amorphous indium gallium zinc oxide with an atomic ratio of In:Ga:Zn = 3:1:2, Ga atom (bonded to 4 O; 2.03 Å from the defect) at an O vacancy (charge 0; the missing O was bonded to 1 In, 2 Ga and 1 Zn; nearest metals In at 1.7 Å, Ga at 2.0 Å, Zn at 2.1 Å, Ga at 2.2 Å and In at 3.7 Å) by DFT (r2SCAN) (remark: such values missed their lab check; a learned potential made the glass; it may ionize in a larger cell) -> nuclear quadrupole coupling constant C_Q of ⁷¹Ga 25.4 MHz, asymmetry ηQ of the quadrupole coupling tensor 0.18